Computed values

BrCY in C2/m / r²SCAN+rVV10 / Re(ε) at 633 nm: 1.6 / imaginary part of the dielectric function at 633 nm: 0.48